Computed values

NbIrGe (space group Pnma); DFT (LDA); bulk modulus 257 GPa
W2O2(PO4)(P2O7) (space group P21/c); r²SCAN+U; bulk modulus 40 GPa
CaZnBi2 (space group P4/nmm); DFT-r2SCAN; bulk modulus 39 GPa
BaTl8 (space group I4/mmm); r²SCAN+rVV10; bulk modulus 36 GPa
SrMo6Te6 (space group P-6); DFT-r2SCAN; bulk modulus 39 GPa
NaPb2Se3 (space group Immm); r²SCAN+rVV10; bulk modulus 45 GPa
Fe4Al3Si (space group C2/m); DFT-r2SCAN; bulk modulus 106 GPa
Pt3In4 (space group R-3m); DFT-r2SCAN; bulk modulus 113 GPa